DFT results

According to HSE06+D3, Pt3 S8 Sn1 in P2/m, No. 10 has a computed energy gap of 1.9 eV.
According to MACE-MPA-0 (machine-learned potential), Ir1 Mn1 Si2 in C2/m, No. 12 has a volume of 12 Å3/atom.
At the DFT (r2SCAN) level, V substituting for Ti in a sheet of TiBr2 (12.5% V) shows a net spin magnetisation per cell of 1 Bohr magnetons and a highest spin moment of any atom of 1.820 Bohr magnetons.
According to hybrid DFT (HSE06), Pt7Cu4 in P-1 has a computed energy gap of 0.0 eV.
According to DFT (PBEsol), Gd3 In1 O6 in Cmc2_1, No. 36 has a computed width of the largest electronic gap close to E_F of 2.071 eV and a computed HOMO-LUMO gap of 2.071 eV.
According to DFT (PBEsol), the (11-20) surface of ZrCrAlC in P-6m2 (7.7 Å film) has a surface energy of 2.0 J/m².
At the optB88-vdW level, titanium-site tantalum in Ni1 Pt1 Ti1 Zn1 in I-4m2, No. 119 (sublattice concentration 1/8) (remark: doubtful: it includes the strain energy of another functional's geometry) shows a ΔE_sub of 1.0 eV.
At the rVV10 level, tungsten-site arsenic in 2H-WTe2 in P6_3/mmc, No. 194 (sublattice concentration 1/8) shows a ΔE_sub of 2.0 eV.